Calculated properties

| Compound | Space group | System | Functional | Remark | Result |
|---|---|---|---|---|---|
| KLiRbSb | P-6m2 | - | TASK | - | electron effective mass 0.29 electron masses |
| In3AlP3As | P3m1 | - | HSE06 | - | theoretical smallest direct gap 1.395 eV |
| CCuN | P6mm | (11-20)-plane biaxial strain: +2.4% | PBEsol | - | volume 15.4 Å³ per atom |
| C2H8MgN2O4S2 | P21/c | under 8 GPa | HSE06+D3 | - | theoretical band gap 4.95 eV |
| ordered Sc0.5Ga0.5N | Cm | using the ScAlN2 cell parameters | r2SCAN | - | hole mass (harmonic mean over directions) 0.384 m_e |
| Pb3ZnTe4 | P-43m | - | LMBJ | - | electron effective mass 0.30 electron masses |
| Co4P4SSe3 | R3 | (11-20)-plane biaxial strain: +1% | TM | - | theoretical band gap 0.92 eV |
| Ni3Pd2Pt | R-3m | - | LDA (VWN) | - | density of states within about 0.4 eV of the Fermi level 1.621 states/eV per atom; spin polarisation near the Fermi level -50.17 %; largest spin moment on one atom 0.779 μB |
| wurtzite BeSe | P63mc | - | WC | - | electron effective mass 0.39 electron masses |
| Ir2Rh4Al3Cd3 | Pmmm | - | r²SCAN+SOC | doubtful: it includes the strain energy of another functional's geometry | formation energy -0.60 eV per atom |
| Si3U | Pm-3m | (001) plane strained biaxially by +1.5%, remaining dimensions unchanged | r2SCAN | - | lowest optical phonon at the zone centre (negative if imaginary) 161.7 cm⁻¹ |
| IrSSb | P21/c | - | r2SCAN | - | mean distance from the S site to its 4 nearest neighbours 2.469 Å |
| FeO6Sr2Zn | Fm-3m | - | r2SCAN | - | density of states within about 0.2 eV of the Fermi level 0.417 states/eV per atom; spin polarisation near the Fermi level -92.75 % |
| Cu8Ga4Mn2TiZr | I4/mmm | - | PET-OMat-S (machine-learned potential) | without LO-TO splitting | highest zone-center phonon 260 cm⁻¹ |
| Al5NbRhRu5 | I-4m2 | - | SevenNet-l3i5 (machine-learned potential) | without LO-TO splitting | highest zone-center phonon 345 cm⁻¹ |
| CrHf2MnZr2 | Cmcm | using the Zr2CrTi2Mn cell parameters | PBEsol | - | elastic Debye temperature 252.4 K |
| Cl4CsH2K | I422 | - | PBEsol | - | theoretical smallest direct gap 5.315 eV |
| Ba2BiO6Ta | C2/m | -1% axial strain in the [100] direction | PBEsol | - | longest distance from O to its first shell of neighbours 1.996 Å; mean transverse strain 0.293 % |
| Ga2O5Ti | Cmcm | - | PBEsol | - | electron effective mass 1.37 electron masses |
| Cd5S2Te4Zn | P3m1 | - | LDA | doubtful: it includes the strain energy of another functional's geometry | formation energy -0.44 eV per atom |
| LiK2F6 | P-62m | - | TPSS | doubtful: it includes the strain energy of another functional's geometry | formation energy -1.56 eV per atom |
| Al6Si5 | R-3c | at 15 GPa | PET-OMAD-S (machine-learned potential) | - | volume 16.4 Å³ per atom |
| CI4 | I-42m | - | rVV10 | doubtful | hole mass (harmonic mean over directions) 0.845 m_e |
| Ga5N2Sb3 | Cm | - | WC | - | density of states within about 0.2 eV of the Fermi level 0.100 states/eV per atom |
| GeN2Na2 | C2/m | - | sX-LDA | doubtful | hole mass (harmonic mean over directions) 1.689 m_e |
| Nb6V | R-3 | - | r2SCAN | - | density of states within about 0.2 eV of the Fermi level 1.440 states/eV per atom |
| C16H6N4O4 | P21 | under 3 GPa | PET-OMAD-S+D3(BJ) (machine-learned potential) | without LO-TO splitting | highest zone-center phonon 3215 cm⁻¹ |
| NbNi5 | F-43m | at 1.5 GPa | SCAN | - | density of states within about 0.2 eV of the Fermi level 0.703 states/eV per atom |
| CoFe3Ni5Pt | Pm | - | BEEF-vdW | - | magnetic moment 1.33 μB per atom |
| ScTiZr6 | P-6m2 | - | SCAN+rVV10 | - | theoretical band gap 0.00 eV |
| MoV4 | R-3m | - | PET-OMat-S (machine-learned potential) | - | lowest optical phonon at the zone centre (negative if imaginary) 177.2 cm⁻¹ |
| O4WY | Cmmm | - | LDA | - | volume 12.4 Å³ per atom |